First-principles data

NaP2SbSe6 [C2]
functional: r2SCAN+D3(BJ)
average nearest-neighbor distance at the 6-coordinate Na site: 2.952 angstrom